First-principles data

Within ωB97M-V//ωB97X-D3(BJ), the gas-phase silylation Ti(N(CH3)2)2Cl2 + SiH4 → Ti(N(CH3)2)2(SiH3)Cl + HCl is found to have a κ_Eck at 100 °C for the highest-lying TS of 1, a κ_Eck at 200 °C for the highest-lying TS of 1, a κ_Eck at 300 °C for the highest-lying TS of 1 and a κ_Eck at 400 °C for the highest-lying TS of 1.
the gas-phase ligand exchange Ni(CH2CHCH2)Cp + Al(CH3)3 → Ni(CH2CHCH2)(CH3) + Al(CH3)2Cp was studied in ωB97M-V//ωB97X-D3(BJ), where its κ_Eck at 100 °C for the highest-lying TS equals 1, its κ_Eck at 200 °C for the highest-lying TS equals 1, its κ_Eck at 300 °C for the highest-lying TS equals 1 and its κ_Eck at 400 °C for the highest-lying TS equals 1.
Within ωB97M-V//ωB97X-D3(BJ), the gas-phase reaction MoCl5 + Si(OH)(NH2)3 → Mo(OSi(NH2)3)Cl4 + HCl (second reactant: a molecular model of a silanol on nitride; surface modeled: silicon nitride) is found to have a κ_Eck at 100 °C for the highest-lying TS of 1, a κ_Eck at 200 °C for the highest-lying TS of 1, a κ_Eck at 300 °C for the highest-lying TS of 1 and a κ_Eck at 400 °C for the highest-lying TS of 1.
Within ωB97M-V//ωB97X-D3(BJ), the vapor-phase ligand metathesis of WCl6 with SiH2I2 giving WCl5I and SiH2ClI is found to have a κ_Eck at 100 °C for the highest-lying TS of 1, a κ_Eck at 200 °C for the highest-lying TS of 1, a κ_Eck at 300 °C for the highest-lying TS of 1 and a κ_Eck at 400 °C for the highest-lying TS of 1.
Within ωB97M-V//ωB97X-D3(BJ), the gas-phase ligand exchange MoBr4 + SiH2Cl2 → MoBr3Cl + SiH2BrCl is found to have a κ_Eck at 100 °C for the highest-lying TS of 1, a κ_Eck at 200 °C for the highest-lying TS of 1, a κ_Eck at 300 °C for the highest-lying TS of 1 and a κ_Eck at 400 °C for the highest-lying TS of 1.
the vapor-phase ligand metathesis of MoCl5 with SiH(CH3)3 giving MoHCl4 and SiCl(CH3)3 was studied in ωB97M-V//ωB97X-D3(BJ), where its κ_Eck at 100 °C for the highest-lying TS equals 1, its κ_Eck at 200 °C for the highest-lying TS equals 1, its κ_Eck at 300 °C for the highest-lying TS equals 1 and its κ_Eck at 400 °C for the highest-lying TS equals 1.
the gas-phase abstraction Ru(CH2CHCHCH2)(PhEt) + Cl → Ru(cyclo[C(CHCH3)CHCHCHCHCH])(CH2CHCHCH2) + HCl (PhEt: ethylbenzene) was studied in ωB97M-V//ωB97X-D3(BJ), where its κ_Eck at 100 °C for the highest-lying TS equals 1, its κ_Eck at 200 °C for the highest-lying TS equals 1, its κ_Eck at 300 °C for the highest-lying TS equals 1 and its κ_Eck at 400 °C for the highest-lying TS equals 1.
Within ωB97M-V//ωB97X-D3(BJ), the gas-phase reaction MoOCl4 + SiH3OH → MoO(OSiH3)Cl3 + HCl (second reactant: a molecular model of a lone silanol, in its smallest model; surface modeled: silica) is found to have a κ_Eck at 100 °C for the highest-lying TS of 1.6, a κ_Eck at 200 °C for the highest-lying TS of 1.4, a κ_Eck at 300 °C for the highest-lying TS of 1.2 and a κ_Eck at 400 °C for the highest-lying TS of 1.2.
Within ωB97M-V//ωB97X-D3(BJ), the gas-phase reaction Al(CH3)3 + Si(OH)3(Si(OH)3) → Al(Si(OH)3)(CH3)2 + Si(OH)3(CH3) (second reactant: a molecular model of an oxygen vacancy, which is an Si-Si bond; surface modeled: silica) (remark: another of the model's groups binds in the highest saddle, which may lie too low) is found to have a κ_Eck at 100 °C for the highest-lying TS of 1, a κ_Eck at 200 °C for the highest-lying TS of 1, a κ_Eck at 300 °C for the highest-lying TS of 1 and a κ_Eck at 400 °C for the highest-lying TS of 1.
Within ωB97M-V//ωB97X-D3(BJ), the vapor-phase ligand metathesis of TiCl4 with Al(CH3)3 giving Ti(CH3)Cl3 and Al(CH3)2Cl is found to have a κ_Eck at 100 °C for the highest-lying TS of 1, a κ_Eck at 200 °C for the highest-lying TS of 1, a κ_Eck at 300 °C for the highest-lying TS of 1 and a κ_Eck at 400 °C for the highest-lying TS of 1.
the gas-phase reaction Hf(CH3)2Cp2 + SiF(OH)(OSiH3)2 → Hf(OSiF(OSiH3)2)(CH3)Cp2 + CH4 (second reactant: a molecular model of a silanol beside a fluoride; surface modeled: silica) was studied in ωB97M-V//ωB97X-D3(BJ), where its κ_Eck at 100 °C for the highest-lying TS equals 1.1, its κ_Eck at 200 °C for the highest-lying TS equals 1, its κ_Eck at 300 °C for the highest-lying TS equals 1 and its κ_Eck at 400 °C for the highest-lying TS equals 1.
the gas-phase protolysis SiH(CH3)3 + N2H4 → Si(CH3)3(NHNH2) + H2 was studied in ωB97M-V//ωB97X-D3(BJ), where its κ_Eck at 100 °C for the highest-lying TS equals 2.3, its κ_Eck at 200 °C for the highest-lying TS equals 1.6, its κ_Eck at 300 °C for the highest-lying TS equals 1.4 and its κ_Eck at 400 °C for the highest-lying TS equals 1.3.
the gas-phase reaction Si(CH3)3(OCH3) + Si(OH)(OSiH3)3 → Si(CH3)3(OSi(OSiH3)3) + CH3OH (second reactant: a molecular model of a lone silanol; surface modeled: silica) was studied in ωB97M-V//ωB97X-D3(BJ), where its κ_Eck at 100 °C for the highest-lying TS equals 1, its κ_Eck at 200 °C for the highest-lying TS equals 1, its κ_Eck at 300 °C for the highest-lying TS equals 1 and its κ_Eck at 400 °C for the highest-lying TS equals 1.
Within ωB97M-V//ωB97X-D3(BJ), the vapor-phase ligand metathesis of SiBr4 with Al(CH3)3 giving SiBr3CH3 and Al(CH3)2Br is found to have a κ_Eck at 100 °C for the highest-lying TS of 1, a κ_Eck at 200 °C for the highest-lying TS of 1, a κ_Eck at 300 °C for the highest-lying TS of 1 and a κ_Eck at 400 °C for the highest-lying TS of 1.
the gas-phase reaction MoH2Cp2 + SiCl(OSiH3)3 → MoH2CpCl + Si(OSiH3)3(cyclo[CHCHCHCHCH]) (second reactant: a molecular model of a chloride; surface modeled: silica) was studied in ωB97M-V//ωB97X-D3(BJ), where its κ_Eck at 100 °C for the highest-lying TS equals 1, its κ_Eck at 200 °C for the highest-lying TS equals 1, its κ_Eck at 300 °C for the highest-lying TS equals 1 and its κ_Eck at 400 °C for the highest-lying TS equals 1.
the gas-phase reaction SiCl(CH3)3 + Si(NH2)4 → Si(CH3)3(NHSi(NH2)3) + HCl (second reactant: a molecular model of an amino group; surface modeled: silicon nitride) was studied in ωB97M-V//ωB97X-D3(BJ), where its κ_Eck at 100 °C for the highest-lying TS equals 1, its κ_Eck at 200 °C for the highest-lying TS equals 1, its κ_Eck at 300 °C for the highest-lying TS equals 1 and its κ_Eck at 400 °C for the highest-lying TS equals 1.
the gas-phase reaction Si(OCH3)3(CH2CH2CH3) + SiF(OH)(OSiH3)2 → Si(OCH3)2(CH2CH2CH3)(OSiF(OSiH3)2) + CH3OH (second reactant: a molecular model of a silanol beside a fluoride; surface modeled: silica) was studied in ωB97M-V//ωB97X-D3(BJ), where its κ_Eck at 100 °C for the highest-lying TS equals 1.6, its κ_Eck at 200 °C for the highest-lying TS equals 1.3, its κ_Eck at 300 °C for the highest-lying TS equals 1.2 and its κ_Eck at 400 °C for the highest-lying TS equals 1.1.
Within ωB97M-V//ωB97X-D3(BJ), the vapor-phase ligand metathesis of IrF6 with Al(C2H5)3 giving Ir(C2H5)F5 and Al(C2H5)2F is found to have a κ_Eck at 100 °C for the highest-lying TS of 1, a κ_Eck at 200 °C for the highest-lying TS of 1, a κ_Eck at 300 °C for the highest-lying TS of 1 and a κ_Eck at 400 °C for the highest-lying TS of 1.
Within ωB97M-V//ωB97X-D3(BJ), the gas-phase abstraction Ru(EtCp)(dmpd) + CH3 → Ru(cyclo[C(CH2CH2)CHCHCHCH])(dmpd) + CH4 (dmpd: 2,4-dimethylpentadienyl) is found to have a κ_Eck at 100 °C for the highest-lying TS of 7.7, a κ_Eck at 200 °C for the highest-lying TS of 3.7, a κ_Eck at 300 °C for the highest-lying TS of 2.5 and a κ_Eck at 400 °C for the highest-lying TS of 2.
Within ωB97M-V//ωB97X-D3(BJ), the protonolysis reaction TiCl4 + (CH3)3CNH2 → Ti((CH3)3CNH)Cl3 + HCl in the gas phase is found to have a κ_Eck at 100 °C for the highest-lying TS of 1.4, a κ_Eck at 200 °C for the highest-lying TS of 1.2, a κ_Eck at 300 °C for the highest-lying TS of 1.1 and a κ_Eck at 400 °C for the highest-lying TS of 1.1.
Within ωB97M-V//ωB97X-D3(BJ), the gas-phase reaction CH3CH2OH + Si(CH3)(OSiH3)3 → CH4 + Si(OSiH3)3(OCH2CH3) (second reactant: a molecular model of a methyl; surface modeled: a low-k organosilicate) is found to have a κ_Eck at 100 °C for the highest-lying TS of 3.2, a κ_Eck at 200 °C for the highest-lying TS of 1.9, a κ_Eck at 300 °C for the highest-lying TS of 1.5 and a κ_Eck at 400 °C for the highest-lying TS of 1.4.
the gas-phase abstraction Ru(EtCp)2 + OH → Ru(cyclo[C(CH2CH2)CHCHCHCH])(EtCp) + H2O was studied in ωB97M-V//ωB97X-D3(BJ), where its κ_Eck at 100 °C for the highest-lying TS equals 1, its κ_Eck at 200 °C for the highest-lying TS equals 1, its κ_Eck at 300 °C for the highest-lying TS equals 1 and its κ_Eck at 400 °C for the highest-lying TS equals 1.
Within ωB97M-V//ωB97X-D3(BJ), the vapor-phase ligand metathesis of In(CH3)3 with SiCl4 giving In(CH3)2Cl and SiCl3CH3 is found to have a κ_Eck at 100 °C for the highest-lying TS of 1, a κ_Eck at 200 °C for the highest-lying TS of 1, a κ_Eck at 300 °C for the highest-lying TS of 1 and a κ_Eck at 400 °C for the highest-lying TS of 1.
the gas-phase reaction HfI4 + cyclo[OSiH2OSiH2OSiH2OSiH2] → Hf(OSiH2OSiH2OSiH2OSiH2I)I3 (second reactant: a molecular model of a siloxane ring of four Si; surface modeled: silica) was studied in ωB97M-V//ωB97X-D3(BJ) (remark: another of the model's groups binds in the highest saddle, which may lie too low), where its κ_Eck at 100 °C for the highest-lying TS equals 1, its κ_Eck at 200 °C for the highest-lying TS equals 1, its κ_Eck at 300 °C for the highest-lying TS equals 1 and its κ_Eck at 400 °C for the highest-lying TS equals 1.